Computed values

| formula | space group | theory | result |
|---|---|---|---|
| BaAgScTe2Se | Cmcm, no. 63 | r2SCAN+rVV10 shifted to the HSE06 gap | calculated excess of the optical onset over the energy gap 0.41 eV; direct absorption edge (α = 10 μm⁻¹) 2.50 eV; direct-transition absorption coefficient α(589 nm) 3.9 per μm; ideal solar conversion efficiency of a 0.5 micron thick PV cell without phonon-assisted absorption 20.1 % |
| C15H13MnNO5 | P-1, no. 2 | r2SCAN+rVV10 shifted to the HSE06 gap | n (λ = 589 nm, E at 10° to a) 1.74; index of refraction at 589 nm for light polarized 7° from the c-axis 1.87; index of refraction at 589 nm for light polarized almost perpendicular to the ac-plane 1.97 |